First-principles data

Formula	Symmetry	Method	Bulk modulus [GPa]
MgSnO2	Pm	PBE+D3(BJ)	39
Li4TiS3O	Cmc2_1, No. 36	SevenNet-l3i5 (machine-learned potential)	38
Cr2MoO9	Cmmm	PET-OMat-S (machine-learned potential)	101
Ni2GeSi	Pmn21	MACE-MPA-0 (machine-learned potential)	148